First-principles data

Task: estimate the PBE result for tetragonal CrFeB2 [I4_1md, tetragonal].
Answer: near-Fermi-level density of states (DOS, window half-width ≈ 0.2 eV) 0.546 states/eV per atom, spin polarization near the Fermi level -16.84 % and max. atomic spin moment m_s 1.559 μB

Q: What does PW91 give for orthorhombic HfTaNb2Si4 [Pmmm, orthorhombic] (at a pressure of 20 GPa)?
A: The near-Fermi-level density of states (DOS, window half-width ≈ 0.2 eV) is 0.451 states/eV per atom.

Q: What does PBEsol give for TiNbAlC [P-3m1] (-0.75% biaxial strain in the (0001) plane)?
A: The near-Fermi-level density of states (DOS, window half-width ≈ 0.2 eV) is 0.297 states/eV per atom, the energy relative to the unstrained structure is 2.011 meV per atom and the average in-plane stress (tensile positive) is -2.731 GPa.

Q: What does PBEsol give for trigonal TaMoC2 [P-3m1, trigonal]?
A: The near-Fermi-level density of states (DOS, window half-width ≈ 0.2 eV) is 0.555 states/eV per atom, the average Fermi velocity is 3.982 10⁵ m/s, the G_H is 203.7 GPa, the aggregate Young's modulus Y (VRH) is 508.1 GPa, the elastic stiffness coefficient c11 is 539.1 GPa and the elastic stiffness coefficient c12 is 143.9 GPa.

Task: estimate the r2SCAN result for cubic Ca3In [Fm-3m, cubic] ((001)-plane biaxial strain: -2%).
Answer: near-Fermi-level density of states (DOS, window half-width ≈ 0.2 eV) 0.685 states/eV per atom, average Fermi velocity 4.055 10⁵ m/s, energy relative to the unstrained structure 2.595 meV per atom and average in-plane stress (tensile positive) -0.590 GPa

Task: estimate the PBE result for CsCl-type MgAu ((111)-plane biaxial strain: -3%).
Answer: near-Fermi-level density of states (DOS, window half-width ≈ 0.2 eV) 0.284 states/eV per atom, average Fermi velocity 13.38 10⁵ m/s, energy relative to the unstrained structure 17.93 meV per atom and average in-plane stress (tensile positive) -5.537 GPa

Task: estimate the MS2 result for A15 Nb3Ir (remark: doubtful: the k-mesh, or the interpolation on it, may be too coarse).
Answer: near-Fermi-level density of states (DOS, window half-width ≈ 0.2 eV) 0.605 states/eV per atom

Task: estimate the PBE result for a sheet of Hf3TiSe4Te4 (on the lattice of Hf3ZrSe4Te4) (remark: doubtful).
Answer: near-Fermi-level density of states (DOS, window half-width ≈ 0.2 eV) 0.207 states/eV per atom

Q: What does LDA give for hexagonal Hg6PAs [P-6m2, hexagonal]?
A: The near-Fermi-level density of states (DOS, window half-width ≈ 0.2 eV) is 0.468 states/eV per atom.

Task: estimate the LDA result for A15 Ti3Ir [Pm-3n].
Answer: near-Fermi-level density of states (DOS, window half-width ≈ 0.2 eV) 1.325 states/eV per atom

Task: estimate the PBEsol result for tetragonal Fe4SbAs [P4mm, tetragonal] (-3.6% biaxial (110) strain at constant perpendicular cell length).
Answer: near-Fermi-level density of states (DOS, window half-width ≈ 0.2 eV) 0.958 states/eV per atom, spin polarization near the Fermi level -48.12 %, max. atomic spin moment m_s 2.279 μB, energy relative to the unstrained structure 46.03 meV per atom and average in-plane stress (tensile positive) -16.49 GPa

Q: What does PW91 give for tetragonal Pt4AgCuIn2 [P4/mmm, tetragonal]?
A: The near-Fermi-level density of states (DOS, window half-width ≈ 0.2 eV) is 0.239 states/eV per atom.

Q: What does PBEsol give for NbRu2 [Fd-3m]?
A: The near-Fermi-level density of states (DOS, window half-width ≈ 0.2 eV) is 1.193 states/eV per atom.

Task: estimate the vdW-DF-cx result for trigonal TiTa2CN2 [P-3m1, trigonal].
Answer: near-Fermi-level density of states (DOS, window half-width ≈ 0.2 eV) 0.395 states/eV per atom

Task: estimate the r2SCAN result for monoclinic W5Mo3 [P2, monoclinic] (at a pressure of 8 GPa).
Answer: near-Fermi-level density of states (DOS, window half-width ≈ 0.2 eV) 0.448 states/eV per atom

Task: estimate the LDA (VWN) result for hexagonal Cd2SeTe [P-6m2, hexagonal].
Answer: near-Fermi-level density of states (DOS, window half-width ≈ 0.2 eV) 0.183 states/eV per atom and average Fermi velocity 3.866 10⁵ m/s

Task: estimate the LDA result for trigonal Mo2SSe3 [P3m1, trigonal].
Answer: near-Fermi-level density of states (DOS, window half-width ≈ 0.2 eV) 0.380 states/eV per atom

Q: What does LDA give for cubic Mg2PtPd [Fm-3m, cubic] (-0.5% uniaxial strain parallel to [111])?
A: The near-Fermi-level density of states (DOS, window half-width ≈ 0.2 eV) is 0.356 states/eV per atom and the average Fermi velocity is 7.959 10⁵ m/s.

Task: estimate the AM05 result for cubic TaWMoRu [F-43m, cubic] ((001)-plane biaxial strain: +1%).
Answer: near-Fermi-level density of states (DOS, window half-width ≈ 0.2 eV) 0.763 states/eV per atom, average Fermi velocity 3.919 10⁵ m/s, energy relative to the unstrained structure 4.658 meV per atom and average in-plane stress (tensile positive) 4.978 GPa

Q: What does PBEsol give for PtTa4C4Sn [P3m1]?
A: The near-Fermi-level density of states (DOS, window half-width ≈ 0.2 eV) is 0.588 states/eV per atom.

Task: estimate the r2SCAN+rVV10 result for HfTi2Si2 [I4/mmm] (on the lattice of HfNi2Si2).
Answer: near-Fermi-level density of states (DOS, window half-width ≈ 0.2 eV) 0.566 states/eV per atom

Q: What does PBEsol give for monoclinic Au3Ag2In2Si3 [Pm, monoclinic]?
A: The near-Fermi-level density of states (DOS, window half-width ≈ 0.2 eV) is 0.317 states/eV per atom.

Task: estimate the PBEsol result for NiAs-type MoN (-2% uniaxial strain parallel to [1-100]).
Answer: near-Fermi-level density of states (DOS, window half-width ≈ 0.2 eV) 0.458 states/eV per atom and average Fermi velocity 7.101 10⁵ m/s

Q: What does PBE give for tetragonal Cu2MnSnTe4 [I-42m, tetragonal]?
A: The near-Fermi-level density of states (DOS, window half-width ≈ 0.2 eV) is 0.267 states/eV per atom, the spin polarization near the Fermi level is -0.52 % and the max. atomic spin moment m_s is 4.049 μB.